compound  case  method  remark  unrelaxed trap level (-1 → -2, initial-state geometry) above the valence band top of amorphous Hf$_{0.5}$Zr$_{0.5}$O$_{2}$ [eV]  structural relaxation energy after vertical charging, q = -1 to q = -2 [eV]  mass-weighted atomic displacement on charge capture or emission, ΔQ (-1/-2) [amu^½ Å]
oxygen interstitial near the heterointerface of an amorphous Hf$_{0.5}$Zr$_{0.5}$O$_{2}$ film on amorphous SiO$_{2}$  1.2 Å deep in the amorphous Hf$_{0.5}$Zr$_{0.5}$O$_{2}$ measured from interface #1, number of Zr bonds 3 for charge +1 e and 3 for charge -2 e  hybrid DFT (HSE06)  one site in one model; a metastable level; includes a wider rearrangement of the stack; the defect moves or rebonds away from this site; this method missed its lab check  3.21  1.93  6.0